DFT results

PET-OMAD-S (machine-learned potential) gives CdHgZnS3 [Imm2, orthorhombic] a G_Hill of 20.49 GPa and an isotropic Young's modulus in the Voigt–Reuss–Hill (VRH) scheme of 55.58 GPa. SevenNet-0 (machine-learned potential) predicts that Be3CuO4 [Amm2, orthorhombic] (remark: doubtful: the cell is unstable against strain in DFT) has a G_Hill of 54.72 GPa and an isotropic Young's modulus in the Voigt–Reuss–Hill (VRH) scheme of 146.9 GPa.